| compound | symmetry | system | method | remark | result |
|---|---|---|---|---|---|
| Al6NbMo | C2/m | at 8 GPa | PBE | - | density of states N(E) averaged over approximately E_F ± 0.2 eV 0.400 states/eV per atom |
| δ-WN | - | - | LDA | - | density of states N(E) averaged over approximately E_F ± 0.2 eV 0.483 states/eV per atom; average v_F 7.372 10⁵ m/s |
| NbFeBa2O6 | P4/mmm | starting from the P4/mmm structure | SCAN | not the ground state | density of states N(E) averaged over approximately E_F ± 0.2 eV 0.150 states/eV per atom; spin polarization ratio near the Fermi energy -55.61 %; maximum spin magnetic moment on a single atom 4.003 Bohr magnetons |
| ZrCl3 | P63/mcm | -2.4% biaxial strain in the (10-10) plane | rev-vdW-DF2 | doubtful: the average over energy may be far from the value at the Fermi level itself, and can even change the other way | density of states N(E) averaged over approximately E_F ± 0.2 eV 0.366 states/eV per atom |
| Sn2PbAu2In | R3m | - | PBEsol | - | density of states N(E) averaged over approximately E_F ± 0.2 eV 0.362 states/eV per atom |
| CdGe2HfO5 | P3m1 | in the ZnGe2HfO5 lattice | LDA | - | density of states N(E) averaged over approximately E_F ± 0.2 eV 0.117 states/eV per atom |
| Ta4CN2 | I4/mmm | - | vdW-DF-cx | - | density of states N(E) averaged over approximately E_F ± 0.2 eV 0.413 states/eV per atom |
| SnTaSr2O6 | P4/mmm | at 1.5 GPa | LAK | doubtful | density of states N(E) averaged over approximately E_F ± 0.2 eV 0.127 states/eV per atom |
| Ca3Pb | Pm-3m | -0.8% uniaxial strain along [001] | PBEsol | doubtful | density of states N(E) averaged over approximately E_F ± 0.2 eV 0.281 states/eV per atom |
| Ta4HfC5 | R-3m | under biaxial strain of -1% in the (0001) plane | r2SCAN | - | density of states N(E) averaged over approximately E_F ± 0.2 eV 0.261 states/eV per atom |
| TiKSe2 | R3m | under biaxial strain of -3% in the (0001) plane | AM05 | - | density of states N(E) averaged over approximately E_F ± 0.2 eV 0.640 states/eV per atom; average v_F 2.991 10⁵ m/s; maximum spin magnetic moment on a single atom 0.000 Bohr magnetons |
| InYLiP2 | Pmmm | - | LAK | doubtful: the k-mesh, or the interpolation on it, may be too coarse | density of states N(E) averaged over approximately E_F ± 0.2 eV 0.260 states/eV per atom |
| SnCuO2 | P4mm | - | LDA | doubtful | density of states N(E) averaged over approximately E_F ± 0.2 eV 0.379 states/eV per atom |
| C15 Pt2Ca | - | - | PBE | - | density of states N(E) averaged over approximately E_F ± 0.2 eV 0.705 states/eV per atom |
| ReWS4 | P-6m2 | on the lattice of TaWS4 | PBE | - | density of states N(E) averaged over approximately E_F ± 0.2 eV 0.434 states/eV per atom; spin polarization ratio near the Fermi energy 24.67 %; maximum spin magnetic moment on a single atom 0.524 Bohr magnetons |
| Ni2ScSi2 | I4/mmm | - | PBEsol | - | density of states N(E) averaged over approximately E_F ± 0.2 eV 0.676 states/eV per atom; unscreened plasma energy averaged over polarisation directions 5.071 eV; ħω_p,ab 4.419 eV; c-axis unscreened plasma energy 6.172 eV; orientationally averaged ρλ figure of merit 8.991 10⁻¹⁶ Ω m²; product of resistivity and electron mean free path in the ab plane 11.21 10⁻¹⁶ Ω m² |
| SiC | R3m | at 6 GPa | BLYP | - | density of states N(E) averaged over approximately E_F ± 0.2 eV 0.141 states/eV per atom |
| In4GaAs2Bi3 | I-4m2 | on the lattice of In4GaAs2Sb3 | revPBE+D3(BJ) | doubtful | density of states N(E) averaged over approximately E_F ± 0.2 eV 0.097 states/eV per atom |
| TlAgSe2 | I-4m2 | - | PBEsol | - | density of states N(E) averaged over approximately E_F ± 0.2 eV 0.559 states/eV per atom; average v_F 5.633 10⁵ m/s |
| BiSbTe3 | C2/m | - | PBE | doubtful | density of states N(E) averaged over approximately E_F ± 0.2 eV 0.037 states/eV per atom |
| MoWNbS6 | - | two-dimensional (2D) nanosheet | r2SCAN | - | density of states N(E) averaged over approximately E_F ± 0.2 eV 0.319 states/eV per atom |
| Pt2Mn5Re | Amm2 | uniaxially strained by -2.4% along [001] | PBEsol | - | density of states N(E) averaged over approximately E_F ± 0.2 eV 0.560 states/eV per atom; strain-induced change in total energy 9.567 meV per atom; uniaxial stress (tension positive) -10.40 GPa |
| SnFe2BaO6 | P4/mmm | - | PBE | doubtful | density of states N(E) averaged over approximately E_F ± 0.2 eV 0.378 states/eV per atom |
| Pb2TiNbO6 | P4/mmm | - | LDA | - | density of states N(E) averaged over approximately E_F ± 0.2 eV 0.253 states/eV per atom; maximum spin magnetic moment on a single atom 0.000 Bohr magnetons |